DFT results

Calculations on an O atom (bonded to 1 In, 1 Ga and 1 Zn; 2.73 Å from the defect) at an O vacancy (charge 0; the missing O was bonded to 1 In, 1 Ga and 1 Zn; nearest metals Ga at 1.7 Å, Zn at 1.8 Å, Zn at 2.6 Å, In at 2.9 Å and Ga at 3.7 Å) in amorphous In-Ga-Zn oxide (In:Ga:Zn = 2:1:2) with r2SCAN meta-GGA (remark: not checked against measurements; a learned potential made the glass; with the core hole its sign may differ) yield an initial-state O 1s core-level binding energy shift relative to the O average in the defect-free film of -0.02 eV and an O 1s binding energy shift in the initial-state approximation, relative to the same atom without the defect of -0.10 eV.
With r2SCAN meta-GGA, we obtain for an O atom (bonded to 1 Ga and 2 Zn; 3.23 Å from the defect) at an O vacancy holding one H (charge +1; as H on metal; the missing O was bonded to 2 Ga and 1 Zn; nearest metals Ga at 1.8 Å, Ga at 2.7 Å, Zn at 3.0 Å, Zn at 3.5 Å and Ga at 3.6 Å) in a-GaZnO (Ga:Zn = 1:1) (remark: not checked against measurements; a learned potential made the glass; without the cell's charged background, about 0.2 eV higher per unit of positive charge; with the core hole its sign may differ) an initial-state O 1s core-level binding energy shift relative to the O average in the defect-free film of -0.18 eV and an O 1s binding energy shift in the initial-state approximation, relative to the same atom without the defect of 0.11 eV.
With r2SCAN meta-GGA, we obtain for an O atom (of a hydroxyl; neighbours Ga at 1.93 Å (which has 3 O), In at 2.27 Å (6 O), Zn at 2.28 Å (5 O); H at 1.004 Å; 1.0 Å from the defect) at interstitial H (charge -1; as a hydroxyl; nearest metals Zn at 2.5 Å, In at 2.6 Å, In at 2.6 Å, Ga at 2.6 Å and In at 2.9 Å) in amorphous phase of In-Ga-Zn-O with 3:1:1 cation stoichiometry (remark: not checked against measurements; a learned potential made the glass; metals trap two of the electrons, and in HSE06 such forms are almost never as stable as charge +1; includes a lasting rearrangement of the glass; without the cell's charged background, about 0.2 eV higher per unit of positive charge; with the core hole its sign may differ) an initial-state O 1s core-level binding energy shift relative to the O average in the defect-free film of 0.38 eV and an O 1s binding energy shift in the initial-state approximation, relative to the same atom without the defect of 0.53 eV.
Calculations on an O atom (bonded to 4 In; to 3 In without the defect; 3.58 Å from the defect) at interstitial H (charge -1; as a hydroxyl; nearest metals In at 2.6 Å, In at 2.6 Å, In at 2.9 Å, In at 3.2 Å and In at 3.5 Å) in a-InGaO (In:Ga = 3:1) with r2SCAN meta-GGA (remark: not checked against measurements; a learned potential made the glass; metals trap two of the electrons, and in HSE06 such forms are almost never as stable as charge +1; without the cell's charged background, about 0.2 eV higher per unit of positive charge; with the core hole its sign may differ) yield an initial-state O 1s core-level binding energy shift relative to the O average in the defect-free film of 0.34 eV and an O 1s binding energy shift in the initial-state approximation, relative to the same atom without the defect of 0.96 eV.
With r2SCAN meta-GGA, we obtain for an O atom (bonded to 2 In and 2 Ga; 3.27 Å from the defect) at an O vacancy holding one H (charge +1; as H on metal; the missing O was bonded to 1 In, 1 Ga and 1 Zn; nearest metals Ga at 1.7 Å, In at 2.0 Å, Zn at 3.2 Å, Ga at 3.2 Å and In at 3.7 Å) in amorphous phase of In-Ga-Zn-O with 3:2:1 cation stoichiometry (remark: not checked against measurements; a learned potential made the glass; includes a lasting rearrangement of the glass; without the cell's charged background, about 0.2 eV higher per unit of positive charge; with the core hole its sign may differ) an initial-state O 1s core-level binding energy shift relative to the O average in the defect-free film of 0.48 eV and an O 1s binding energy shift in the initial-state approximation, relative to the same atom without the defect of 0.17 eV.
Calculations on an O atom (bonded to 2 In and 1 Ga; 3.41 Å from the defect) at an O vacancy holding one H (charge +1; as H on metal; the missing O was bonded to 4 In; nearest metals In at 2.0 Å, In at 2.5 Å, In at 2.6 Å, In at 3.4 Å and In at 4.2 Å) in amorphous phase of In-Ga-Zn-O with 10:1:1 cation stoichiometry with r2SCAN meta-GGA (remark: not checked against measurements; a learned potential made the glass; without the cell's charged background, about 0.2 eV higher per unit of positive charge; with the core hole its sign may differ) yield an initial-state O 1s core-level binding energy shift relative to the O average in the defect-free film of -0.13 eV and an O 1s binding energy shift in the initial-state approximation, relative to the same atom without the defect of 0.02 eV.
Calculations on an O atom (bonded to 1 In and 2 Ga; 2.93 Å from the defect) at an O vacancy (charge 0; the missing O was bonded to 1 In and 2 Ga; nearest metals Ga at 1.5 Å, In at 2.1 Å, Ga at 2.1 Å, In at 3.0 Å and In at 3.5 Å) in amorphous In-Ga oxide (In:Ga = 2:1) with r2SCAN meta-GGA (remark: not checked against measurements; a learned potential made the glass; with the core hole its sign may differ) yield an initial-state O 1s core-level binding energy shift relative to the O average in the defect-free film of 0.22 eV and an O 1s binding energy shift in the initial-state approximation, relative to the same atom without the defect of -0.09 eV.
With r2SCAN meta-GGA, we obtain for an O atom (neighbours Ga at 1.85 Å (which has 4 O), Zn at 1.97 Å (4 O), Zn at 2.01 Å (4 O), Zn at 2.03 Å (3 O); 3.35 Å from the defect) at an O vacancy (charge 0; the missing O was bonded to 4 Zn; nearest metals Zn at 1.5 Å, Zn at 1.7 Å, Zn at 2.4 Å, Zn at 2.9 Å and Zn at 3.0 Å) in a-GaZnO (Ga:Zn = 1:5) (remark: not checked against measurements; a learned potential made the glass; includes a lasting rearrangement of the glass; with the core hole its sign may differ) an initial-state O 1s core-level binding energy shift relative to the O average in the defect-free film of 0.22 eV and an O 1s binding energy shift in the initial-state approximation, relative to the same atom without the defect of -0.29 eV.
Calculations on an O atom (bonded to 4 In; 2.91 Å from the defect) at an O vacancy with one H 2.6 Å away (charge -1; as H on metal; the missing O was bonded to 2 In and 1 Ga; the metals nearest to the vacant site are Ga at 1.6 Å, In at 1.9 Å, In at 2.0 Å, Ga at 3.6 Å and In at 3.7 Å) in a-InGaO (In:Ga = 1:1) with r2SCAN meta-GGA (remark: not checked against measurements; a learned potential made the glass; metals trap two of the electrons, and in HSE06 such forms are almost never as stable as charge +1; without the cell's charged background, about 0.2 eV higher per unit of positive charge; with the core hole its sign may differ) yield an initial-state O 1s core-level binding energy shift relative to the O average in the defect-free film of -0.46 eV and an O 1s binding energy shift in the initial-state approximation, relative to the same atom without the defect of -0.07 eV.
Calculations on an O atom (neighbours Zn at 1.96 Å (which has 4 O), In at 2.11 Å (5 O), In at 2.15 Å (4 O), In at 2.40 Å (5 O); 2.64 Å from the defect) at an O vacancy holding two H (charge 0; as two H on metals; the missing O was bonded to 3 In and 1 Zn; nearest metals In at 2.2 Å, Zn at 2.2 Å, In at 2.3 Å, In at 2.5 Å and Ga at 3.2 Å) in amorphous phase of In-Ga-Zn-O with 4:1:1 cation stoichiometry with r2SCAN meta-GGA (remark: not checked against measurements; a learned potential made the glass; with the core hole its sign may differ) yield an initial-state O 1s core-level binding energy shift relative to the O average in the defect-free film of 0.19 eV and an O 1s binding energy shift in the initial-state approximation, relative to the same atom without the defect of -0.16 eV.
With r2SCAN meta-GGA, we obtain for an O atom (bonded to 4 In; 3.35 Å from the defect) at an O vacancy (charge 0; the missing O was bonded to 4 In; nearest metals In at 1.7 Å, In at 2.0 Å, In at 2.3 Å, In at 2.7 Å and In at 3.4 Å) in amorphous In2O3 (remark: not checked against measurements; a learned potential made the glass; with the core hole its sign may differ) an initial-state O 1s core-level binding energy shift relative to the O average in the defect-free film of 0.11 eV and an O 1s binding energy shift in the initial-state approximation, relative to the same atom without the defect of -0.04 eV.
Calculations on an O atom (bonded to 1 Ga and 3 Zn; 2.99 Å from the defect) at an O vacancy (charge 0; the missing O was bonded to 1 Ga and 3 Zn; nearest metals Zn at 1.5 Å, Ga at 1.7 Å, Zn at 2.2 Å, Zn at 2.2 Å and Zn at 3.3 Å) in amorphous Ga-Zn oxide (Ga:Zn = 1:2) with r2SCAN meta-GGA (remark: not checked against measurements; a learned potential made the glass; with the core hole its sign may differ) yield an initial-state O 1s core-level binding energy shift relative to the O average in the defect-free film of 0.33 eV and an O 1s binding energy shift in the initial-state approximation, relative to the same atom without the defect of 0.17 eV.
Calculations on an O atom (bonded to 3 Ga; 2.59 Å from the defect) at an O vacancy (charge +2; the missing O was bonded to 2 Ga and 1 Zn; nearest metals Ga at 1.7 Å, Ga at 2.3 Å, Zn at 2.5 Å, Ga at 3.4 Å and Zn at 3.7 Å) in amorphous phase of In-Ga-Zn-O with 2:3:1 cation stoichiometry with r2SCAN meta-GGA (remark: not checked against measurements; a learned potential made the glass; includes a lasting rearrangement of the glass; without the cell's charged background, about 0.2 eV higher per unit of positive charge; with the core hole its sign may differ) yield an initial-state O 1s core-level binding energy shift relative to the O average in the defect-free film of 0.22 eV and an O 1s binding energy shift in the initial-state approximation, relative to the same atom without the defect of -0.07 eV.
With r2SCAN meta-GGA, we obtain for an O atom (bonded to 1 In and 2 Ga; 2.95 Å from the defect) at an O vacancy with one H 2.0 Å away (charge -1; as H on metal; the missing O was bonded to 1 In and 2 Ga; the metals nearest to the vacant site are Ga at 1.5 Å, In at 1.6 Å, Ga at 2.3 Å, Ga at 3.3 Å and Zn at 3.6 Å) in amorphous In-Ga-Zn oxide (In:Ga:Zn = 1:4:1) (remark: not checked against measurements; a learned potential made the glass; metals trap two of the electrons, and in HSE06 such forms are almost never as stable as charge +1; without the cell's charged background, about 0.2 eV higher per unit of positive charge; with the core hole its sign may differ) an initial-state O 1s core-level binding energy shift relative to the O average in the defect-free film of -0.09 eV and an O 1s binding energy shift in the initial-state approximation, relative to the same atom without the defect of -0.32 eV.
Calculations on an O atom (bonded to 1 In and 2 Ga; 3.83 Å from the defect) at an O vacancy (charge +2; the missing O was bonded to 2 In and 1 Ga; nearest metals Ga at 2.2 Å, In at 2.5 Å, Ga at 2.5 Å, In at 2.9 Å and In at 3.5 Å) in a-InGaO (In:Ga = 1:2) with r2SCAN meta-GGA (remark: not checked against measurements; a learned potential made the glass; without the cell's charged background, about 0.2 eV higher per unit of positive charge; with the core hole its sign may differ) yield an initial-state O 1s core-level binding energy shift relative to the O average in the defect-free film of 0.04 eV and an O 1s binding energy shift in the initial-state approximation, relative to the same atom without the defect of 0.21 eV.
Calculations on an O atom (bonded to 1 In, 1 Ga and 1 Zn; to 1 In, 2 Ga and 1 Zn without the defect; 2.78 Å from the defect) at an O vacancy (charge 0; the missing O was bonded to 1 Ga and 3 Zn; nearest metals Zn at 1.2 Å, Ga at 1.4 Å, Zn at 3.0 Å, Zn at 3.2 Å and Ga at 3.2 Å) in amorphous phase of In-Ga-Zn-O with 1:3:2 cation stoichiometry with r2SCAN meta-GGA (remark: not checked against measurements; a learned potential made the glass; includes a lasting rearrangement of the glass; with the core hole its sign may differ) yield an initial-state O 1s core-level binding energy shift relative to the O average in the defect-free film of -0.52 eV and an O 1s binding energy shift in the initial-state approximation, relative to the same atom without the defect of -0.20 eV.
With r2SCAN meta-GGA, we obtain for an O atom (bonded to 3 Ga; 3.18 Å from the defect) at interstitial H (charge -1; as H on metal; nearest metals Ga at 1.5 Å, Ga at 2.5 Å, Ga at 2.8 Å, Ga at 3.2 Å and Ga at 3.4 Å) in amorphous Ga<sub>2</sub>O<sub>3</sub> (a-Ga<sub>2</sub>O<sub>3</sub>) (remark: not checked against measurements; a learned potential made the glass; usually not the lowest form at this charge; without the cell's charged background, about 0.2 eV higher per unit of positive charge; with the core hole its sign may differ) an initial-state O 1s core-level binding energy shift relative to the O average in the defect-free film of -0.67 eV and an O 1s binding energy shift in the initial-state approximation, relative to the same atom without the defect of -0.39 eV.
With r2SCAN meta-GGA, we obtain for an O atom (bonded to 3 Ga; 3.54 Å from the defect) at an O vacancy holding two H (charge 0; as two H on metals; the missing O was bonded to 3 Ga; nearest metals Ga at 1.7 Å, Ga at 1.9 Å, Ga at 2.3 Å, Ga at 3.3 Å and Ga at 3.4 Å) in a-GaZnO (Ga:Zn = 5:1) (remark: not checked against measurements; a learned potential made the glass; with the core hole its sign may differ) an initial-state O 1s core-level binding energy shift relative to the O average in the defect-free film of -0.03 eV and an O 1s binding energy shift in the initial-state approximation, relative to the same atom without the defect of -0.05 eV.
Calculations on an O atom (bonded to 3 In and 1 Zn; 2.75 Å from the defect) at an O vacancy holding two H (charge 0; as two H on metals; the missing O was bonded to 4 In; nearest metals In at 2.1 Å, In at 2.2 Å, In at 2.5 Å, In at 2.5 Å and Ga at 3.6 Å) in amorphous phase of In-Ga-Zn-O with 3:1:2 cation stoichiometry with r2SCAN meta-GGA (remark: not checked against measurements; a learned potential made the glass; with the core hole its sign may differ) yield an initial-state O 1s core-level binding energy shift relative to the O average in the defect-free film of 0.19 eV and an O 1s binding energy shift in the initial-state approximation, relative to the same atom without the defect of 0.34 eV.
With r2SCAN meta-GGA, we obtain for an O atom (bonded to 3 Ga; 2.93 Å from the defect) at interstitial H (charge +1; as a hydroxyl; nearest metals Ga at 2.3 Å, Ga at 2.6 Å, Ga at 2.7 Å, Ga at 3.1 Å and Ga at 3.3 Å) in amorphous Ga-Zn oxide (Ga:Zn = 2:1) (remark: not checked against measurements; a learned potential made the glass; includes a lasting rearrangement of the glass; without the cell's charged background, about 0.2 eV higher per unit of positive charge; with the core hole its sign may differ) an initial-state O 1s core-level binding energy shift relative to the O average in the defect-free film of 0.66 eV and an O 1s binding energy shift in the initial-state approximation, relative to the same atom without the defect of 0.09 eV.
Calculations on an O atom (neighbours Zn at 1.95 Å (which has 4 O), Zn at 1.98 Å (3 O), In at 2.08 Å (5 O), Zn at 2.23 Å (5 O); 2.74 Å from the defect) at an O vacancy with one H 4.2 Å away (charge -1; as H on metal; the missing O was bonded to 2 In, 1 Ga and 1 Zn; the metals nearest to the vacant site are In at 1.6 Å, In at 2.0 Å, Zn at 2.2 Å, Ga at 3.3 Å and Ga at 3.4 Å) in amorphous InGaZnO4 with r2SCAN meta-GGA (remark: not checked against measurements; a learned potential made the glass; metals trap two of the electrons, and in HSE06 such forms are almost never as stable as charge +1; without the cell's charged background, about 0.2 eV higher per unit of positive charge; with the core hole its sign may differ) yield an initial-state O 1s core-level binding energy shift relative to the O average in the defect-free film of -0.20 eV and an O 1s binding energy shift in the initial-state approximation, relative to the same atom without the defect of 0.48 eV.
With r2SCAN meta-GGA, we obtain for an O atom (bonded to 1 In and 2 Ga; 3.65 Å from the defect) at an O vacancy holding one H (charge -1; as H on metal; the missing O was bonded to 3 Ga; nearest metals Ga at 2.0 Å, Ga at 2.2 Å, Ga at 2.2 Å, Ga at 3.4 Å and In at 3.5 Å) in a-InGaO (In:Ga = 1:5) (remark: not checked against measurements; a learned potential made the glass; it may ionize in a larger cell; metals trap two of the electrons, and in HSE06 such forms are almost never as stable as charge +1; without the cell's charged background, about 0.2 eV higher per unit of positive charge; with the core hole its sign may differ) an initial-state O 1s core-level binding energy shift relative to the O average in the defect-free film of -0.15 eV and an O 1s binding energy shift in the initial-state approximation, relative to the same atom without the defect of -0.10 eV.
Calculations on an O atom (bonded to 1 In and 2 Zn; to 2 In and 2 Zn without the defect; 3.21 Å from the defect) at interstitial H (charge -1; as H on metal; nearest metals Zn at 1.6 Å, Zn at 1.9 Å, In at 2.2 Å, Zn at 3.0 Å and In at 3.4 Å) in a-InZnO (In:Zn = 1:2) with r2SCAN meta-GGA (remark: not checked against measurements; a learned potential made the glass; usually not the lowest form at this charge; without the cell's charged background, about 0.2 eV higher per unit of positive charge; with the core hole its sign may differ) yield an initial-state O 1s core-level binding energy shift relative to the O average in the defect-free film of -0.23 eV and an O 1s binding energy shift in the initial-state approximation, relative to the same atom without the defect of -0.14 eV.
With r2SCAN meta-GGA, we obtain for an O atom (neighbours Zn at 1.93 Å (which has 4 O), Zn at 1.94 Å (4 O), Zn at 1.94 Å (4 O), In at 2.26 Å (6 O)) in a-InZnO (In:Zn = 1:3) (defect-free, melt-quenched sample 5) (remark: not checked against measurements; a learned potential made the glass) an initial-state O 1s core-level binding energy shift relative to the O average in the defect-free film of -0.26 eV.
Calculations on an O atom (bonded to 1 In, 1 Ga and 1 Zn; 2.68 Å from the defect) at interstitial H (charge -1; as a hydroxyl; nearest metals Zn at 2.4 Å, Zn at 2.5 Å, Zn at 2.6 Å, Zn at 2.7 Å and In at 2.8 Å) in amorphous In-Ga-Zn oxide (In:Ga:Zn = 1:1:2) with r2SCAN meta-GGA (remark: not checked against measurements; a learned potential made the glass; it may ionize in a larger cell; metals trap two of the electrons, and in HSE06 such forms are almost never as stable as charge +1; without the cell's charged background, about 0.2 eV higher per unit of positive charge; with the core hole its sign may differ) yield an initial-state O 1s core-level binding energy shift relative to the O average in the defect-free film of -0.51 eV and an O 1s binding energy shift in the initial-state approximation, relative to the same atom without the defect of -0.26 eV.
Calculations on an O atom (bonded to 4 Zn; 2.82 Å from the defect) at an O vacancy (charge 0; the missing O was bonded to 4 Zn; nearest metals Zn at 1.7 Å, Zn at 1.8 Å, Zn at 1.9 Å, Zn at 2.1 Å and Zn at 3.2 Å) in a-InZnO (In:Zn = 1:5) with r2SCAN meta-GGA (remark: not checked against measurements; a learned potential made the glass; it may ionize in a larger cell; with the core hole its sign may differ) yield an initial-state O 1s core-level binding energy shift relative to the O average in the defect-free film of 0.32 eV and an O 1s binding energy shift in the initial-state approximation, relative to the same atom without the defect of 0.16 eV.
With r2SCAN meta-GGA, we obtain for an O atom (bonded to 1 In and 3 Zn; 3.38 Å from the defect) at an O vacancy (charge +2; the missing O was bonded to 1 In and 2 Zn; nearest metals Zn at 2.0 Å, In at 2.1 Å, Zn at 2.4 Å, Zn at 3.4 Å and Zn at 3.4 Å) in a-InZnO (In:Zn = 1:1) (remark: not checked against measurements; a learned potential made the glass; includes a lasting rearrangement of the glass; without the cell's charged background, about 0.2 eV higher per unit of positive charge; with the core hole its sign may differ) an initial-state O 1s core-level binding energy shift relative to the O average in the defect-free film of 0.49 eV and an O 1s binding energy shift in the initial-state approximation, relative to the same atom without the defect of 0.39 eV.
With r2SCAN meta-GGA, we obtain for an O atom (bonded to 1 In and 2 Zn; 2.60 Å from the defect) at an O vacancy holding one H (charge -1; as H on metal; the missing O was bonded to 2 In and 2 Zn; nearest metals Zn at 1.8 Å, In at 1.8 Å, Zn at 2.3 Å, In at 2.3 Å and Zn at 3.3 Å) in a-InZnO (In:Zn = 2:1) (remark: not checked against measurements; a learned potential made the glass; the structure isn't a minimum in HSE06; it may ionize in a larger cell; metals trap two of the electrons, and in HSE06 such forms are almost never as stable as charge +1; without the cell's charged background, about 0.2 eV higher per unit of positive charge; with the core hole its sign may differ) an initial-state O 1s core-level binding energy shift relative to the O average in the defect-free film of -0.21 eV and an O 1s binding energy shift in the initial-state approximation, relative to the same atom without the defect of 0.00 eV.
Calculations on an O atom (bonded to 3 In and 1 Zn; 3.45 Å from the defect) at an O vacancy (charge 0; the missing O was bonded to 2 In and 1 Zn; nearest metals Zn at 1.7 Å, In at 2.1 Å, In at 2.5 Å, Zn at 2.7 Å and In at 3.0 Å) in a-InZnO (In:Zn = 5:1) with r2SCAN meta-GGA (remark: not checked against measurements; a learned potential made the glass; it may ionize in a larger cell; with the core hole its sign may differ) yield an initial-state O 1s core-level binding energy shift relative to the O average in the defect-free film of 0.20 eV and an O 1s binding energy shift in the initial-state approximation, relative to the same atom without the defect of 0.38 eV.
Calculations on an O atom (bonded to 4 Zn; 2.91 Å from the defect) at an O vacancy with one H 2.5 Å away (charge -1; as H on metal; the missing O was bonded to 2 In and 2 Zn; the metals nearest to the vacant site are In at 1.6 Å, In at 1.9 Å, In at 2.5 Å, Zn at 2.5 Å and Zn at 2.8 Å) in amorphous phase of In-Ga-Zn-O with 5:1:6 cation stoichiometry with r2SCAN meta-GGA (remark: not checked against measurements; a learned potential made the glass; it may ionize in a larger cell; metals trap two of the electrons, and in HSE06 such forms are almost never as stable as charge +1; includes a lasting rearrangement of the glass; without the cell's charged background, about 0.2 eV higher per unit of positive charge; with the core hole its sign may differ) yield an initial-state O 1s core-level binding energy shift relative to the O average in the defect-free film of 0.03 eV and an O 1s binding energy shift in the initial-state approximation, relative to the same atom without the defect of 0.16 eV.
With r2SCAN meta-GGA, we obtain for an O atom (bonded to 1 In and 3 Zn; 2.81 Å from the defect) at interstitial H (charge +1; as a hydroxyl; nearest metals In at 2.4 Å, Zn at 2.4 Å, Zn at 2.5 Å, Zn at 2.6 Å and Zn at 2.7 Å) in amorphous phase of In-Ga-Zn-O with 2:1:3 cation stoichiometry (remark: not checked against measurements; a learned potential made the glass; without the cell's charged background, about 0.2 eV higher per unit of positive charge; with the core hole its sign may differ) an initial-state O 1s core-level binding energy shift relative to the O average in the defect-free film of -0.47 eV and an O 1s binding energy shift in the initial-state approximation, relative to the same atom without the defect of 0.05 eV.